We ran r²SCAN on Cu2 Ni1 Pd1 (space group No. 123) and found that its average QTAIM charge of Ni is 0.12 e, its average QTAIM charge of Pd is -0.40 e and its average QTAIM charge of Cu is 0.14 e. When Ga4 In9 Y11 (space group No. 65) is calculated with r²SCAN, the average QTAIM charge of Y is 1.43 e, the average QTAIM charge of In is -1.10 e and the average QTAIM charge of Ga is -1.43 e. We ran r²SCAN on Mg1 Rh4 (space group No. 87) and found that its average QTAIM charge of Mg is 1.60 e and its average QTAIM charge of Rh is -0.40 e. When Co2 Sc2 Zr1 (space group No. 15) is calculated with r²SCAN, the average QTAIM charge of Sc is 1.45 e, the average QTAIM charge of Zr is 0.70 e and the average QTAIM charge of Co is -1.80 e.